[r²SCAN] VRhSn (F-43m, no. 216): heat of formation = -0.34 eV per atom
[HSEsol] LiIn3P2Te2 (P-4m2, no. 115): heat of formation = -0.51 eV per atom
[r2SCAN+rVV10] SrLaF5 (P4/mmm): net magnetization = 0.00 Bohr magnetons per atom
[r²SCAN] W2NiB2 (Immm): volume = 10.2 Å³/atom
[r2SCAN+rVV10] Tl3NbTe4 (I-42m, no. 121): ρ = 6.48 g/cc, energy relative to the most stable decomposition products = 156 meV atom⁻¹, cohesive energy = 3.24 eV per atom, DOS at the Fermi level = 0.07 per eV per atom
[r²SCAN] NiSiP4 (P2_1/c, no. 14): ρ = 4.01 g/cc, cohesive energy = 4.10 eV per atom, DOS at the Fermi level = 0.122 per eV per atom
[r²SCAN] Sc2S3 (Pnma, no. 62): net magnetization = 0.00 Bohr magnetons per atom
[HSE] hexagonal GdCl3: calculated smallest valence-to-conduction band separation at the same k-point = 5.29 eV
[HSEsol] half-Heusler LiMgBi (F-43m): heat of formation = -0.54 eV per atom
[HSE] KY2CuTe4 (Cmcm, no. 63): calculated smallest valence-to-conduction band separation at the same k-point = 1.57 eV
[HSE] ordered BiSBr0.5Cl0.5 (Pmm2, no. 25): calculated smallest valence-to-conduction band separation at the same k-point = 2.29 eV
[r2SCAN+rVV10 with independent particles and HSE06's gap] CsTlCl3 (Fm-3m, no. 225), gap: HSE06, wavelength: 1064, thickness: 500: variation of the optical absorption onset with polarisation = 0.00 eV, α at λ = 1064 nm = 0.00 per μm, maximum theoretical power conversion efficiency (PCE) of a solar absorber layer 500 nm thick = 12.2 %, IPA optical dielectric constant = 4.31
[GGA-PBE] Ba2Pt (R-3m): ρ = 5.68 g/cc, cohesive energy = 3.77 eV per atom, DOS at the Fermi level = 0.47 per eV per atom
[r²SCAN] NaRh2B2 (C2/m, no. 12), without spin polarization: calculated band gap Eg = 0.00 eV
[GGA-PBE] CdSnAs2 (Pna2_1, no. 33): net magnetization = 0.00 Bohr magnetons per atom
[r²SCAN] RaNbO3 (P6_3/mmc, no. 194): heat of formation = -2.98 eV per atom
[diffusion Monte Carlo on cohesion (with LDA's fixed nodes)] K2NaScCl6 (Fm-3m): cohesive energy E_coh from diffusion quantum Monte Carlo = 3.83 eV per atom
[r²SCAN] RbCdAs (P6_3/mmc, no. 194): electronic contribution to the dielectric constant from r2SCAN = 11.83
[r²SCAN] CdSO3 (Pnma, no. 62): net magnetization = 0.00 Bohr magnetons per atom
[HSE] Cs2Pb3S4 (R3, no. 146): calculated band gap Eg = 2.84 eV
[r2SCAN+U] CrThI4Br2 (C2/c, no. 15) (remark: the magnetic order is undecided): net magnetization = 0.50 Bohr magnetons per atom
[r2SCAN+rVV10] Cs2Sn(OH)6 (R-3, no. 148): heat of formation = -1.47 eV per atom
[r2SCAN+U] Rb3Fe2O5 (Cm) (remark: the magnetic order is undecided): net magnetization = 0.00 Bohr magnetons per atom
[r2SCAN+rVV10] FeBrF (Cm, no. 8): heat of formation = -1.38 eV per atom